DFT results

* AsLuO4 [Cmcm]: r2SCAN rigidity modulus 43 GPa, Young's modulus (Y) 108 GPa
* Ba4Bi2O [I4mm]: r2SCAN rigidity modulus 20 GPa, Young's modulus (Y) 49 GPa
* FeMn3 [Pmmm], (110) surface: RPBE (remark: relaxed again into space group P4/mmm) nitrogen adsorption energy calculated with the RPBE functional -1.14 eV
* AsFe3GaTa2 [R3m]: r2SCAN net magnetic moment μ 0.0 μB/atom
* La2Zn2O2Te2Se [I-4m2], (102) surface: r2SCAN (remark: may be polar) surface energy σ 0.7 J m-2
* Ni2Pd5 [P-3], (0001) surface: r2SCAN E_vac − E_F 4.7 eV
* As2CdK6Se [R-3m], (01-12) surface: r2SCAN+rVV10 surface energy σ 0.2 J m-2
* Ga4Sb3As [P3m1]: r2SCAN+rVV10 atomic volume 27 Å3/atom
* NaS3Y2 [P-3m1]: PBEsol bulk modulus 60 GPa
* Cu2MgSSiTe3 [Cm]: DD-RSH-CAM with spin-orbit coupling calculated bandgap difference (lowest direct − fundamental, DD-RSH-CAM) 0.06 eV
* SrTe4Zn3 [I-42m], (102) surface: r2SCAN surface energy σ 0.2 J m-2
* Sc6Ti6Ta4C15 [Im-3m], (100) surface: r2SCAN surface energy σ 1.6 J m-2
* Rb2Ba3Cr3Re2O20 [I-4]: r2SCAN atomic volume 17 Å3/atom
* LaO6SbTi [P2/c]: r2SCAN net magnetic moment μ 0.0 μB/atom
* PdF2-type F2Ni [Pa-3], ion: F, by: vacancy, directions: 3: a search for hops corrected in HSE06 (with a learned potential, which alone relaxed some or all structures) (remark: here with no correction for the supercell's size) HSE06 hybrid-functional 3D percolation barrier for fluorine vacancy hopping 0.45 eV
* BF24P7Pt2 [Pm]: HSE06+D3 atomic volume 17 Å3/atom